PBEsol predicts that MnPd4PtP (P4/mmm) has a current-weighted carrier mean free path ℓ (300 K) of 24 nm and a spin polarisation of the current towards the majority spin of 15 %. PBEsol predicts that FeRh4Si2 (R-3m, rhombohedral) has a current-weighted carrier mean free path ℓ (300 K) of 26 nm and a spin polarisation of the current towards the majority spin of 76 %.